{"formula": "ZnTe", "sg": "F-43m", "case": "+3% uniaxial strain along [110], other dimensions held", "xc": "DFT-PBE", "remark": "doubtful", "ε∞ (isotropic average)": 9.358, "expt.": "unstrained ZnTe (sphalerite, F-43m): electronic permittivity = 7.28"}
{"formula": "C", "sg": "Fd-3m", "case": "+5.4% shear strain between [110] and [001]", "xc": "PBEsol0", "calculated Eg [eV]": 5.7, "expt.": "unstrained C (diamond, Fd-3m): band gap = 5.6 eV"}